Simulation summary

Within r2SCAN+rVV10, Ga,Sc-codoped polar orthorhombic (Pca2_1) Hf0.5Zr0.5O2 with Ga on 6.25% and Sc on 6.25% of the cation sites and compensating vacancies on 3.12% of the O sites (stress-free, one quasi-random Hf14Zr14Ga2Sc2O62 cell) (remark: a more distorted form of the stress-free polar phase is lower) is found to have a volumetric mass density of 7.761 g/cm³ and an effective IR-active phonon frequency of 293 cm^-1.
Within harmonic transition-state theory on r2SCAN+rVV10//rev-vdW-DF2, the reaction MeCpH* → (MeCp)* + H* on Si-terminated PtSi(011) (axes b < a < c) (MeCpH: 1-methylcyclopentadiene) (remark: the same calculation in rev-vdW-DF2 missed its lab check on barriers) is found to have a base-10 logarithm of the forward reaction rate constant in s⁻¹ at 200 °C of 1.1, a base-10 logarithm of the forward reaction rate constant in s⁻¹ at 300 °C of 3.4, a base-10 logarithm of the forward reaction rate constant in s⁻¹ at 400 °C of 5.1, a log10 of the reverse reaction rate per site in s⁻¹ at unit coverages and 300 °C of 2.7 and a log10 of the reaction probability per incident gas molecule at 300 °C of 0.0.
the gas-phase dissociative ionization e⁻ + Mo(NtBu)2Br → Mo(NtBu)2 + Br⁺ + 2 e⁻ was studied in ωB97M-V//ωB97X-D3(BJ) (remark: not checked against measurements; a ground state's spin is unsure), where its thermodynamic threshold (T = 0 K) equals 15.79 eV.
Within r2SCAN-D4//ωB97X-D3(BJ), the gas-phase dissociative ionization e⁻ + TiCpF3 → TiF3 + Cp⁺ + 2 e⁻ (remark: not checked against measurements) is found to have a thermodynamic threshold (T = 0 K) of 11.47 eV.